Simulation summary

N2O* → NO* + N* step on the (0001) facet of Ru precovered with 0.6 p-cymene per nm², 1.59 nm² cell, cymene: p-cymene by harmonic transition-state theory on optB88-vdW//rev-vdW-DF2 (remark: the same calculation in rev-vdW-DF2 missed its lab check on clean surfaces' barriers; any barrier to entering the layer is left out) → log10 of the reactive sticking coefficient at 300 °C, neglecting site blocking by the layer 0.0